First-principles data

According to transition-state theory on rev-vdW-DF2//r2SCAN+rVV10, the reaction Ru(PhEt)(Et-chd) → Ru(PhEt)* + Et-chd (Ru(PhEt)(Et-chd) = (1-ethyl-1,4-cyclohexadiene)(ethylbenzene)ruthenium) at a full inhibitor layer of bis(dimethylamino)dimethylsilane (bound by SiMe2(NMe2)2 + H* → SiC4H12N* + C2H7N; 2.1 per nm²), less one molecule per cell, on non-crystalline SiO₂ with 4.1 surface OH groups per square nanometer (supercell area 1.45 nm², p_gas = 10 Pa) (remark: not checked against measurements; from a constrained structure, not a true saddle; one patch of a glass that a learned potential made; the constraint may raise the top; the products lie above the transition state; the reference layer relaxed to a lower form; the slab has a lower form; with estimated vibrations) has a base-10 logarithm of the unimolecular rate constant from the adsorbed state in s⁻¹ at 250 °C of -18.8.
According to transition-state theory on optB88-vdW//r2SCAN+rVV10, the reaction CoCp(CO)2 → C7H4CoO2* + H* (by C-H scission; CoCp(CO)2 = dicarbonyl(cyclopentadienyl)cobalt) on clean (0001) facet of Ru (supercell area 1.01 nm², p_gas = 10 Pa) (remark: r2SCAN+rVV10 missed its lab check on sticking probabilities; a lower path may exist; with estimated vibrations) has a base-10 logarithm of the unimolecular rate constant from the adsorbed state in s⁻¹ at 250 °C of 6.9.
At the transition-state theory on HSE06-D3(BJ)//r2SCAN+rVV10 level, the reaction O-[C4H12NSi]* + MoO2Br2 → O-MoOBr2(O[C4H12NSi])* at a full inhibitor layer of bis(dimethylamino)dimethylsilane (bound by SiMe2(NMe2)2 + H* → SiC4H12N* + C2H7N; 1.8 per nm²), less one molecule per cell, on non-crystalline Al₂O₃ with 7.2 surface OH groups per square nanometer (supercell area 1.11 nm², p_gas = 10 Pa) (remark: not checked against measurements; an unconfirmed saddle; one patch of a glass that a learned potential made; other bonds change too; the slab has a lower form; with estimated vibrations) shows a base-10 logarithm of the unimolecular rate constant from the adsorbed state in s⁻¹ at 400 °C of 0.7.
According to transition-state theory on ωB97M-V//r2SCAN+rVV10, the reaction NH2* + toluidine → C7H8N* + NH3 (toluidine = p-toluidine) on a-Si₃N₄ with 4.3 NH₂/nm² and 4.3 NH/nm² (supercell area 1.16 nm², p_gas = 10 Pa) (remark: r2SCAN+rVV10 missed its lab check on sticking probabilities; crowded by its periodic images; its edge-sharing tetrahedra may be unusually reactive; one patch of a glass that a learned potential made; the slab has a lower form; with estimated vibrations) has a base-10 logarithm of the unimolecular rate constant from the adsorbed state in s⁻¹ at 250 °C of -6.7.
At the transition-state theory on rev-vdW-DF2//r2SCAN+rVV10 level, the reaction [C5H7O2]* + MoOCl4 → Cl* + [C5H7O2]MoOCl3* at a full inhibitor layer of acetylacetone (enol) (bound by Hacac → C5H7O2* + ½ H2; 3.4 per nm²) on pristine (100) surface of TiN (supercell area 1.78 nm², p_gas = 10 Pa) (remark: not checked against measurements; each molecule is taken to wait as the bound ion; from a constrained structure, not a true saddle; its electronic state is in doubt; the adsorbed precursor is ionized, so this holds only at about one per cell; the top may be a constrained point on the way into the layer; with estimated vibrations) shows a base-10 logarithm of the unimolecular rate constant from the adsorbed state in s⁻¹ at 400 °C of -6.2.
According to transition-state theory on optB88-vdW//r2SCAN+rVV10, the reaction O-[C3H9Si]* + HfCl4 → O-HfCl3* + [C3H9Si]Cl at a full inhibitor layer of (dimethylamino)trimethylsilane (bound by SiMe3(NMe2) + H* → SiC3H9* + C2H7N; 2.5 per nm²) on non-crystalline HfO₂ with 6.7 surface OH groups per square nanometer (supercell area 1.19 nm², p_gas = 10 Pa) (remark: not checked against measurements; one patch of a glass that a learned potential made; with estimated vibrations) has a base-10 logarithm of the unimolecular rate constant from the adsorbed state in s⁻¹ at 250 °C of 2.5.
At the transition-state theory on rev-vdW-DF2//r2SCAN+rVV10 level, the reaction [O]* + Mo(CO)6 → [O]Mo(CO)5* + CO at a full inhibitor layer of butanoic acid (bound by nPrCOOH → C4H7O* + O* + ½ H2; 3.9 per nm²), less one molecule per cell, on clean (110) facet of Mo (supercell area 1.54 nm², p_gas = 10 Pa) (remark: not checked against measurements; from a constrained structure, not a true saddle; with estimated vibrations) shows a base-10 logarithm of the unimolecular rate constant from the adsorbed state in s⁻¹ at 250 °C of 3.9.
At the transition-state theory on optB88-vdW//r2SCAN+rVV10 level, the reaction [C2H3O2]* + HfCl4 → Cl* + [C2H3O2]HfCl3 at a full inhibitor layer of acetic acid (bound by AcOH + OH* → C2H3O2* + H2O; 3.4 per nm²) on W native oxide, modeled as a-WO₃ with 4.1 OH/nm² (supercell area 1.46 nm², p_gas = 10 Pa) (remark: not checked against measurements; an unconfirmed saddle; one patch of a glass that a learned potential made; with estimated vibrations) shows a base-10 logarithm of the unimolecular rate constant from the adsorbed state in s⁻¹ at 250 °C of -7.3.
At the transition-state theory on rev-vdW-DF2//r2SCAN+rVV10 level, the reaction O-H* + Ru(chd)(CO)3 → O-Ru(CO)3(chd·H)* (Ru(chd)(CO)3 = tricarbonyl(1,3-cyclohexadiene)ruthenium) on hydroxylated m-ZrO₂(1̄11), bridging OH coverage 4.5 nm⁻² (supercell area 1.33 nm², p_gas = 10 Pa) (remark: this method missed its lab check on sticking probabilities; a lower path may exist; with estimated vibrations) shows a base-10 logarithm of the unimolecular rate constant from the adsorbed state in s⁻¹ at 250 °C of -7.6.
According to transition-state theory on rev-vdW-DF2//r2SCAN+rVV10, the reaction Mo(cht)(CO)3 → Mo(cht)(CO)2* + CO* (Mo(cht)(CO)3 = tricarbonyl(cycloheptatriene)molybdenum) at a full inhibitor layer of acetic acid (bound by AcOH → C2H3O2* + ½ H2; 7.4 per nm²) on clean (110) facet of W (supercell area 1.48 nm², p_gas = 10 Pa) (remark: not checked against measurements; from a constrained structure, not a true saddle; with estimated vibrations) has a base-10 logarithm of the unimolecular rate constant from the adsorbed state in s⁻¹ at 250 °C of -53.9.
At the transition-state theory on optB88-vdW//r2SCAN+rVV10 level, the reaction [C4H12NSi]* + Ru(tmm)(CO)3 → [C4H12NSi]Ru(tmm)(CO)2* + CO (Ru(tmm)(CO)3 = tricarbonyl(trimethylenemethane)ruthenium) at a full inhibitor layer of bis(dimethylamino)dimethylsilane (bound by SiMe2(NMe2)2 + H* → SiC4H12N* + C2H7N; 2.0 per nm²), less one molecule per cell, on amorphous TiO2 with 4.1 OH per nm² (1.46 nm² cell, gas at 10 Pa) (remark: not checked against measurements; an unconfirmed saddle; one patch of a glass that a learned potential made; with estimated vibrations) shows a base-10 logarithm of the unimolecular rate constant from the adsorbed state in s⁻¹ at 250 °C of -7.8.